First-principles data

| crystal | space group | case | method | formation enthalpy [eV/atom] |
|---|---|---|---|---|
| Cu2Hg2SnSe4Cl2 | P1 | NSP calculation | r2SCAN+rVV10 | -0.39 |
| EuTiCr3As5 | R-3m | - | DFT-r2SCAN | -0.73 |
| Zr2TiBe3Si3 | P63/mcm | - | DFT-r2SCAN | -0.68 |
| La2PtO5 | P21/c | - | DFT-r2SCAN | -2.60 |